{"compound": "PdNi3GeSi3", "space_group": "R3", "system": "+1% strain applied along the [11-20] axis", "method": "r2SCAN", "atomic volume [Å3/atom]": 12.4}
{"compound": "CaK2I4", "space_group": "C2/m", "method": "PBEsol", "lowest zone-centre optic mode frequency (negative when imaginary) [cm⁻¹]": 35.21}
{"compound": "RbLaSe2", "space_group": "R-3m", "method": "PBEsol", "directionally averaged hole effective mass (harmonic mean) [mₑ]": 0.596, "VRH shear modulus G [GPa]": 19.83, "Young's modulus E in the Hill approximation [GPa]": 49.96, "elastic stiffness c11 [GPa]": 67.07, "elastic stiffness c12 [GPa]": 20.46}
{"compound": "Ta2Nb4As3Bi3", "space_group": "Cm", "method": "r2SCAN", "density of electronic states g(E) within roughly 0.4 eV on either side of the Fermi level [states/eV per atom]": 0.410}
{"compound": "Nb8Mo6FeNi", "space_group": "Fmmm", "system": "at p = 12 GPa", "method": "r2SCAN", "atomic volume [Å3/atom]": 15.3}
{"compound": "LaInHgTe3", "space_group": "Cmcm", "method": "PBEsol", "computed electronic band gap [eV]": 0.59}
{"compound": "1T-HfS2", "method": "QSGW", "computed minimum direct energy gap [eV]": 3.220}
{"compound": "Pb2Bi2S3Po2", "space_group": "P-3m1", "method": "mBEEF", "directionally averaged hole effective mass (harmonic mean) [mₑ]": 0.137}
{"compound": "YInAl2O6", "space_group": "Cm", "method": "WC", "atomic volume [Å3/atom]": 11.3}
{"compound": "Fe3Pt2PdNi6", "space_group": "Pmm2", "system": "at 10 GPa", "method": "HSE06", "computed electronic band gap [eV]": 0.00}
{"compound": "Ti4NbW3Cu4", "space_group": "P-1", "system": "at p = 10 GPa", "method": "HSE12s", "density of electronic states g(E) within roughly 0.4 eV on either side of the Fermi level [states/eV per atom]": 0.502}
{"compound": "Ba2Pd4Sn3Bi", "space_group": "P-4m2", "method": "r2SCAN", "density of electronic states g(E) within roughly 0.2 eV on either side of the Fermi level [states/eV per atom]": 0.559}